Computed values

[DFT (r2SCAN)] cubic Tl3VSe4 in No. 217, +1.5% biaxial strain in the (111) plane: static k value = 22.1
[rVV10] trigonal InPbS3 in No. 162: wavenumber of the lowest-lying optical phonon at the Brillouin zone centre (negative if imaginary) = 29.59 cm^-1
[DFT (r2SCAN)] hexagonal GeCu in No. 194: formation energy per atom = 0.12 eV per atom
[evGW@r2SCAN] trigonal CaSr2Sb2 in No. 164: calculated E_gap = 1.36 eV